Simulation summary

According to HISS, an O vacancy near the interface of monoclinic HfO2(001) on amorphous SiO2 (0.7 Å into the monoclinic HfO2 from interface 1, at a site bonded to 2 Hf) (remark: one site in one model; shallow levels aren't counted) has a stable charge with the Fermi level at the VBM of monoclinic HfO2 of 2 e and a stable charge with the Fermi level at the CBM of monoclinic HfO2 of 0.00 e.